Within DFT-r2SCAN, Ge-doped InGaZnO4 (R3m, 4% of In sites, 4.9×10²⁰ cm⁻³) (Ga and Zn ordered into separate layers, periodic impurities in the neutral charge state, lattice vectors from r2SCAN before doping, SOC off) (remark: not checked against measurements) is found to have an electron–dopant scattering potential (rms matrix element × cell volume) for states 0.50 Å⁻¹ apart and 0.80 eV from the band edge of 77 eV Å³.
Within TASK on r2SCAN geometries, α-Ga2O3 (R-3c) with Mo on 3.12% of the Ga sites (1.3×10²¹ cm⁻³) (periodic array of neutral dopants, at the undoped r2SCAN lattice, no spin-orbit coupling) (remark: not checked against measurements) is found to have an electron–dopant scattering potential (rms matrix element × cell volume) for states 0.70 Å⁻¹ apart and 1.31 eV from the band edge of 49 eV Å³.
diamond (Fd-3m) with Ge on 1.56% of the C sites (2.8×10²¹ cm⁻³) (periodic array of neutral dopants, at the undoped r2SCAN lattice, no spin-orbit coupling) was studied in DFT-r2SCAN (remark: not checked against measurements), where its electron–dopant scattering potential (rms matrix element × cell volume) for states 0.88 Å⁻¹ apart and 0.00 eV from the band edge equals 17 eV Å³.
Within DFT-r2SCAN, Mn-doped InGaZnO4 (R3m, 11.1% of Ga sites substituted, 1.4×10²¹ cm⁻³) (Ga and Zn ordered into separate layers, periodic impurities in the neutral charge state, lattice vectors from r2SCAN before doping, SOC off) (remark: not checked against measurements) is found to have an electron–dopant scattering potential (rms matrix element × cell volume) for states 0.73 Å⁻¹ apart and 1.51 eV from the band edge of 52 eV Å³.
Within DFT-r2SCAN, F-doped anatase TiO2 (I41/amd) with 0.781% of the O sites substituted (4.6×10²⁰ cm⁻³) (periodic dopants in charge state q = 0, undoped lattice parameters from r2SCAN, w/o SOC) (remark: not checked against measurements) is found to have an electron–dopant scattering potential (rms matrix element × cell volume) for states 0.66 Å⁻¹ apart and 0.12 eV from the band edge of 6 eV Å³.
Within LAK on r2SCAN+rVV10 geometries, tungsten-doped 2H-MoSe2 (P63/mmc) at a doping level of 6.7×10²⁰ atoms/cm³ (4.17% Mo-site substitution) (layered bulk crystal, periodic neutral dopants, pristine r2SCAN+rVV10 cell, no SOC) (remark: not checked against measurements) is found to have an electron–dopant scattering potential (rms matrix element × cell volume) for states 0.63 Å⁻¹ apart and 0.01 eV from the band edge of 6 eV Å³.
Fd-3m diamond containing 1.4×10²¹ cm⁻³ of substitutional Sb (0.781% of all C sites) (periodic dopants in charge state q = 0, undoped lattice parameters from r2SCAN, w/o SOC) was studied in TASK on r2SCAN geometries (remark: not checked against measurements), where its electron–dopant scattering potential (rms matrix element × cell volume) for states 0.88 Å⁻¹ apart and 0.00 eV from the band edge equals 47 eV Å³.
Zn2SnO4 (P4122) doped to 1.5×10²¹ cm⁻³ with Cl on the O sublattice (3.12% of sites) (neutral dopants in a periodic cell, adjacent to 3 Zn and 1 Sn, pure-host r2SCAN lattice, point group 1 at the site, spin-orbit coupling excluded) was studied in DFT-r2SCAN (remark: not checked against measurements), where its electron–dopant scattering potential (rms matrix element × cell volume) for states 0.81 Å⁻¹ apart and 1.69 eV from the band edge equals 15 eV Å³.
Within TASK on r2SCAN geometries, hydrogen-doped Zn2SnO4 (P4122) (H on 1.56% of O sites, 7.7 × 10²⁰ H atoms per cm³) (neutral dopants in a periodic cell, adjacent to 3 Zn and 1 Sn, pure-host r2SCAN lattice, point group 1 at the site, spin-orbit coupling excluded) (remark: not checked against measurements) is found to have an electron–dopant scattering potential (rms matrix element × cell volume) for states 0.63 Å⁻¹ apart and 1.11 eV from the band edge of 130 eV Å³.
Within HSE06 on r2SCAN geometries, β-Ga2O3 (space group C2/m) doped with 1.6×10²¹ cm⁻³ Ta (4.17% substitution on the Ga sublattice) (ordered array of neutral impurities, 6 nearest-neighbor O, pure host's r2SCAN lattice, local symmetry C_s, spin-orbit coupling neglected) (remark: not checked against measurements) is found to have an electron–dopant scattering potential (rms matrix element × cell volume) for states 0.67 Å⁻¹ apart and 1.21 eV from the band edge of 19 eV Å³.
Within DFT-r2SCAN, GaAs (space group F-43m) doped with 3.4×10²⁰ cm⁻³ P occupying 1.56% of the As sublattice (periodic dopants in charge state q = 0, undoped lattice parameters from r2SCAN, w/o SOC) (remark: not checked against measurements) is found to have an electron–dopant scattering potential (rms matrix element × cell volume) for states 0.96 Å⁻¹ apart and 0.43 eV from the band edge of 12 eV Å³.
Within DFT-r2SCAN, CdTe (space group F-43m) doped with 9.0×10²⁰ cm⁻³ Br occupying 6.25% of the Te sublattice (ordered doping with neutral centers, lattice parameters constrained to undoped r2SCAN+rVV10 values, excluding spin-orbit coupling) (remark: not checked against measurements) is found to have an electron–dopant scattering potential (rms matrix element × cell volume) for states 0.96 Å⁻¹ apart and 1.06 eV from the band edge of 79 eV Å³.